With r²SCAN+rVV10 shifted to the HSE06 gap, we obtain for LiTlAgBr3 [P21/m] a refractive index at long wavelengths of 2.06, an electronic permittivity of 4.26, a refractive index at 589 nm of 2.14, a birefringence at long wavelengths of 0.046, a birefringence at 589 nm of 0.053 and a Abbe number of 18.

With r²SCAN+U, we obtain for ZnCr2GeO6 [R3] an electron mass (in the ab plane) of 1.7 m_e and an electron mass (along c) of 2.8 m_e.

With r2SCAN meta-GGA, we obtain for YPt2Zn2 [I4/mmm] a mean Bader basin volume (Y) of 14.7 Å³, a mean Bader basin volume (Pt) of 24.7 Å³ and a mean Bader basin volume (Zn) of 13.1 Å³.

Calculations on titanium monoantimonide [Cmcm] with r2SCAN meta-GGA yield a plasma frequency of 1.63 eV, a rms Fermi velocity of 1.89 ×10⁵ m/s, a resistivity times mean free path of 38.5 ×10⁻¹⁶ Ω m², a lowest plasma frequency of 1.57 eV, a highest plasma frequency of 1.72 eV and a resistivity times mean free path along best axis of 32.7 ×10⁻¹⁶ Ω m².

Calculations on Y2Ti2GeSi [P4mm] with r2SCAN meta-GGA yield a nearest neighbours (Ti–Si) of 2.70 Å, a nearest neighbours (Ti–Ge) of 2.75 Å, a nearest neighbours (Y–Ge) of 2.97 Å and a nearest neighbours (Y–Si) of 2.98 Å.

With r2SCAN meta-GGA, we obtain for Sr3Ru4Ga4 [I-43m] an absorption of a small sphere in water (400 to 700 nm) of 24 μm²/μm³ and an absorption of a small sphere in water (700 to 1350 nm) of 4.6 μm²/μm³.

With r2SCAN meta-GGA, we obtain for RbSbO2 [C2/c] an elastic constant (C11) of 47.0 GPa, an elastic constant (C12) of 18.1 GPa, an elastic constant (C13) of 31.3 GPa, an elastic constant (C22) of 21.4 GPa, an elastic constant (C23) of 21.2 GPa and an elastic constant (C33) of 95.0 GPa.

Calculations on Ti2Pt3Cu4 [C2/m] with r2SCAN meta-GGA yield a volume of 13.7 Å³ per atom.

Calculations on Zr3NbBi [C2/m] with r2SCAN meta-GGA yield an elastic constant (C11) of 161 GPa, an elastic constant (C12) of 60.8 GPa, an elastic constant (C13) of 69.0 GPa, an elastic constant (C22) of 161 GPa, an elastic constant (C23) of 86.6 GPa and an elastic constant (C33) of 156 GPa.

With r2SCAN meta-GGA, we obtain for Ba2GeSi2 [C2/m] a colour CIELAB (L*) of 69, a colour CIELAB (a*) of 4, a colour CIELAB (b*) of -2 and a colour CIELAB (C*) of 4.

With r²SCAN+rVV10 shifted to the HSE06 gap, we obtain for KAg2SbS4 [I-42m] a calculated onset above band gap of 1.20 eV, an onset of direct absorption at 10 per μm of 2.61 eV, a direct absorption at 589 nm of 0.00 per μm and an efficiency of an ideal solar cell 0.5 μm thick by direct absorption of 5.7 %.

With r²SCAN+U shifted to the HSE06 gap, we obtain for Fe4O(PO4)2 [P21/c] a refractive index at long wavelengths of 1.80, an electronic permittivity of 3.23, a refractive index at 589 nm of 1.83, a birefringence at long wavelengths of 0.004, a birefringence at 589 nm of 0.005 and a Abbe number of 40.